HSE06 on r2SCAN geometries predicts that a Zn atom (bonded to 5 O at 1.98 to 2.34 Å) in amorphous In-Ga-Zn-O (In:Ga:Zn = 1:1:4) (non-defective cell, melt-quench realization 5) (remark: such values missed their lab check; a learned potential made the glass) has a quadrupole coupling C_Q of ⁶⁷Zn of 29.1 MHz.
LAK on r2SCAN geometries predicts that a Zn atom (bonded to 4 O; 3.65 Å from the defect) at an O vacancy with one H 2.4 Å away (charge -1; as H on metal; the missing O was bonded to 1 In, 1 Ga and 2 Zn; the metals nearest to the vacant site are Zn at 1.5 Å, Zn at 1.6 Å, In at 2.0 Å, Ga at 3.0 Å and Ga at 3.6 Å) in amorphous In-Ga-Zn-O (In:Ga:Zn = 1:1:2) (remark: such values missed their lab check; a learned potential made the glass; it may ionize in a larger cell; metals trap two of the electrons, and in HSE06 such forms are almost never as stable as charge +1; includes a lasting rearrangement of the glass) has a quadrupole coupling C_Q of ⁶⁷Zn of 24.8 MHz.
HSE06 on r2SCAN geometries gives a Zn atom (bonded to 4 O at 1.94 to 2.13 Å) in amorphous gallium zinc oxide with an atomic Ga:Zn ratio of 1:2 (non-defective cell, melt-quench realization 7) (remark: such values missed their lab check; a learned potential made the glass) a quadrupole coupling C_Q of ⁶⁷Zn of 33.1 MHz.
DFT-r2SCAN predicts that a Zn atom (bonded to 4 O; 3.82 Å from the defect) at an O vacancy (charge 0; the missing O was bonded to 4 Zn; nearest metals Zn at 1.7 Å, Zn at 1.8 Å, Zn at 1.9 Å, Zn at 2.1 Å and Zn at 3.2 Å) in amorphous In-Zn oxide (In:Zn = 1:5) (remark: such values missed their lab check; a learned potential made the glass; it may ionize in a larger cell) has a quadrupole coupling C_Q of ⁶⁷Zn of 25.3 MHz and a field-gradient asymmetry η of 0.61.
DFT-r2SCAN gives a Zn atom (bonded to 4 O at 1.88 to 2.10 Å) (the lower in coupling of 2 such) in amorphous Ga-Zn oxide (Ga:Zn = 1:5) (defect-free, quenched sample 5) (remark: such values missed their lab check; a learned potential made the glass) a quadrupole coupling C_Q of ⁶⁷Zn of -32.9 MHz and a field-gradient asymmetry η of 0.15.
HSE06 on r2SCAN geometries predicts that a Zn atom (bonded to 4 O at 1.88 to 2.14 Å) in amorphous Ga-Zn oxide (Ga:Zn = 2:1) (defect-free, quenched sample 4) (remark: such values missed their lab check; a learned potential made the glass) has a quadrupole coupling C_Q of ⁶⁷Zn of 30.2 MHz.
LAK on r2SCAN geometries gives a Zn atom (bonded to 4 O; 3.52 Å from the defect) at an O vacancy with one H 2.1 Å away (charge -1; as H on metal; the missing O was bonded to 2 In and 2 Zn; the metals nearest to the vacant site are In at 1.4 Å, Zn at 2.2 Å, Zn at 2.6 Å, Zn at 2.7 Å and In at 2.7 Å) in amorphous In-Ga-Zn-O (In:Ga:Zn = 5:1:6) (remark: such values missed their lab check; a learned potential made the glass; the structure isn't a minimum in HSE06; it may ionize in a larger cell; metals trap two of the electrons, and in HSE06 such forms are almost never as stable as charge +1) a quadrupole coupling C_Q of ⁶⁷Zn of 13.2 MHz.
LAK on r2SCAN geometries gives a Zn atom (neighbours O at 1.91, 1.98, 2.01 and 2.04 Å; nearest metal Ga at 2.87 Å; 2.41 Å from the defect) at interstitial H (charge +1; as a hydroxyl; nearest metals Zn at 2.4 Å, Zn at 2.4 Å, Zn at 2.5 Å, In at 2.8 Å and Ga at 2.8 Å) in amorphous In-Ga-Zn-O (In:Ga:Zn = 1:3:6) (remark: such values missed their lab check; a learned potential made the glass; includes a lasting rearrangement of the glass) a quadrupole coupling C_Q of ⁶⁷Zn of -21.3 MHz and a field-gradient asymmetry η of 0.71.
HSE06 on r2SCAN geometries predicts that a Zn atom (bonded to 5 O at 1.93 to 2.15 Å) in amorphous In-Ga-Zn-O (In:Ga:Zn = 1:2:1) (non-defective cell, melt-quench realization 6) (remark: such values missed their lab check; a learned potential made the glass) has a quadrupole coupling C_Q of ⁶⁷Zn of 23.8 MHz.
LAK on r2SCAN geometries predicts that a Zn atom (bonded to 4 O; 3.51 Å from the defect) at an O vacancy (charge 0; the missing O was bonded to 2 Ga and 1 Zn; nearest metals Ga at 1.2 Å, Ga at 1.7 Å, Zn at 2.7 Å, Ga at 3.1 Å and Zn at 3.3 Å) in amorphous gallium zinc oxide with an atomic Ga:Zn ratio of 1:1 (remark: such values missed their lab check; a learned potential made the glass) has a quadrupole coupling C_Q of ⁶⁷Zn of 17.8 MHz.
DFT-r2SCAN gives a Zn atom (bonded to 4 O at 1.91 to 2.04 Å) in amorphous gallium zinc oxide with an atomic Ga:Zn ratio of 5:1 (non-defective cell, melt-quench realization 4) (remark: such values missed their lab check; a learned potential made the glass) a quadrupole coupling C_Q of ⁶⁷Zn of 37.5 MHz and a field-gradient asymmetry η of 0.48.
LAK on r2SCAN geometries gives a Zn atom (bonded to 3 O and 1 H; to 4 O without the defect; 1.77 Å from the defect) at an O vacancy holding one H (charge -1; as H on metal; the missing O was bonded to 1 In and 2 Zn; nearest metals Zn at 1.7 Å, In at 1.9 Å, Zn at 2.0 Å, Zn at 3.1 Å and Zn at 3.4 Å) in amorphous indium zinc oxide with an atomic In:Zn ratio of 1:1 (remark: such values missed their lab check; a learned potential made the glass; it may ionize in a larger cell; metals trap two of the electrons, and in HSE06 such forms are almost never as stable as charge +1) a quadrupole coupling C_Q of ⁶⁷Zn of -20.4 MHz.